Formula & Space group & System & Theory & Result \\
\hline
Cd6S2SeTe3 & P3m1 & - & SevenNet-l3i5 (machine-learned potential) & V/N 31.8 Å³/atom \\
tetragonal Zr₂FeIr & #123 & ↑↑ spin arrangement & PBEsol & magnetic moment 0.19 μB/atom \\